Simulation summary

Au3 Pd1 Zr2 in P4mm, #99, neutral zirconium antisite on the gold site (Zr(Au)) (next to 5 Au and 5 Zr), pure-element reservoirs, 24-atom supercell by r2SCAN → formation energy 2.12 eV
rock-salt InP in Fm-3m, Mg substituting for In, 1 in 16 by PBEsol → density of states within about 0.4 eV of the Fermi level 0.506 states/eV per atom
NbMo2ReS8 in Pmm2, P substituting for S (next to 1 Mo and 2 Re), 1 in 16 by r²SCAN+D3(BJ) → lattice constant a 3.202 Å, lattice constant b 12.04 Å, lattice constant c 5.547 Å, mean distance from the doped site to its 3 nearest neighbours 2.435 Å, change in volume per atom -0.514 %
1T-TiS2, substitutional cobalt on the titanium site (Co(Ti)), on 1 of 9 sublattice sites by vdW-DF-cx (remark: doubtful: it includes the strain energy of another functional's geometry) → substitution energy 3.63 eV